Computed values

| Formula | Symmetry | System | Theory | Remark | Isotropic component of the aluminum-27 hyperfine interaction [MHz] | Axial part b of the aluminum-27 hyperfine interaction (A∥ = A_iso + 2b) [MHz] |
|---|---|---|---|---|---|---|
| AlN (aluminum nitride) | - | Ru substituting for Al, charge 0, spin 1/2, about C1 symmetry, nucleus: Al with 4 N at 1.86 to 1.89 Å, 3.21 Å from the atom with the most spin | DFT-HSE06 | the isotropic part lacks core polarization | 23.3 | 1.61 |
| α-Al2O3 | R-3c | vanadium (V, which isn't a vacancy) on Al's site, charge +1, spin 1/2, about C1 symmetry, nucleus: Al with 6 O at 1.83 to 2.00 Å, 2.83 Å from the atom with the most spin | PBEsol on HSE06 geometries | the isotropic part lacks core polarization | 18.4 | 1.21 |